DFT results

When the (0001) hexagonal Nb<sub>3</sub>Se<sub>4</sub> surface in P6<sub>3</sub>/m (5.1 Å film) is calculated with MS0, the electronic density of states near the Fermi level (within about 0.2 eV) is 0.463 states/eV per atom.
We ran hybrid DFT (HSE06) on a neutral Ti vacancy (VTi) in tetragonal Pd<sub>4</sub>Ti in I4/m (30-atom cell, Pd-rich) (remark: doubtful: it includes the strain energy of another functional's geometry) and found that its defect formation energy is 0.5 eV.